DFT results

Y2MnRhO6 [P21/c] | PBE | magnetic moment: 0.00 μB/atom
RbClO3 [R3m] | HSE06 | magnetic moment: 0.00 μB/atom
Rh6Be2Al5 [R-3m] | r²SCAN | magnetic moment: 0.00 μB/atom
TiO2 [Fd-3m] | HSE06 | magnetic moment: 0.00 μB/atom
Li4TiO4 [Fmm2] | r²SCANh | magnetic moment: 0.00 μB/atom
double perovskite Sr2InSbO6 | PBE | magnetic moment: 0.00 μB/atom
Ti5W2Os5Si6 [P1] | PBE | magnetic moment: 0.00 μB/atom
Hf3Nb2Ga3B [P6_3/mcm] | r²SCAN | magnetic moment: 0.00 μB/atom
SrSnS3 [Pnma] | r²SCAN | magnetic moment: 0.00 μB/atom
YMnPt [Pnma] | r²SCAN | magnetic moment: 0.00 μB/atom
Fe2Co2Al [R-3m] | r²SCAN | magnetic moment: 1.70 μB/atom
Zr3O4Te2 [P4/nmm] | r²SCAN+rVV10 | magnetic moment: 0.00 μB/atom
SiPH6I [Pmn2_1] | r²SCAN+D4 | magnetic moment: 0.00 μB/atom
double perovskite Ba2ErRuO6 | r²SCAN (remark: 4f moments left out) | magnetic moment: 0.00 μB/atom
SrRu2Ge2 [I4/mmm] | r²SCAN | magnetic moment: 0.00 μB/atom
Zr3RhO [Cmcm] | PBEsol | magnetic moment: 0.00 μB/atom
Hf4Ir7Si6 [Im-3m] | r²SCAN | magnetic moment: 0.00 μB/atom
YMnRh [Imma] | r²SCAN | magnetic moment: 0.00 μB/atom
Cs2AgYCl6 [Fm-3m] | r²SCAN+rVV10 | magnetic moment: 0.00 μB/atom
Cs2Re2Se5 [R-3c] | r²SCAN+rVV10 | magnetic moment: 0.00 μB/atom
TlOs(PO4)2 [P-3] | HSE06 | magnetic moment: 0.00 μB/atom
K2NaBi [P6_3/mmc] | PBE | magnetic moment: 0.00 μB/atom
Sr(NO2)2 [Cm] | HSE06 | magnetic moment: 0.00 μB/atom
Tl3SI [C2/m] | rev-vdW-DF2 | magnetic moment: 0.00 μB/atom